Calculated properties

CaLu2O4 in Pnma by r²SCAN → magnetic moment per atom 0.00 μB/atom
CuK2Br2Cl2 in #139 by r2SCAN+rVV10 (remark: the magnetic order is undecided) → magnetic moment per atom 0.13 μB/atom
KLiN6 in #140 by r²SCAN → magnetic moment per atom 0.00 μB/atom
Cu2Mn3Te4 in P-42m by r2SCAN+rVV10 → magnetic moment per atom 0.56 μB/atom
ilmenite-type LiNbO3 in R-3 by PBE → magnetic moment per atom 0.00 μB/atom
V2Nb4K4O17 in #164 by r2SCAN+rVV10 → magnetic moment per atom 0.00 μB/atom
PtCOCl2 in #2 by r2SCAN+rVV10 → magnetic moment per atom 0.00 μB/atom
SnCaGeF6 in #31 by PBE → magnetic moment per atom 0.00 μB/atom
pyrite-type ruthenium diselenide by r²SCAN → magnetic moment per atom 0.00 μB/atom
ScBeLa3S7 in #173 by HSE06 → magnetic moment per atom 0.00 μB/atom
PtLi2O2 in #71 by r²SCAN → magnetic moment per atom 0.00 μB/atom
CuV2O4 in Fd-3m by PBE → magnetic moment per atom 0.00 μB/atom
BaSiOS2 in #4 by r2SCAN+rVV10 → magnetic moment per atom 0.00 μB/atom
Co2CaO4 in #11 by r2SCAN+rVV10 → magnetic moment per atom 0.00 μB/atom
Rb2ZnSiS4 in C2 by r2SCAN+rVV10 → magnetic moment per atom 0.00 μB/atom
U3IrPt2Sn3 in P-6 by PBE → magnetic moment per atom 0.87 μB/atom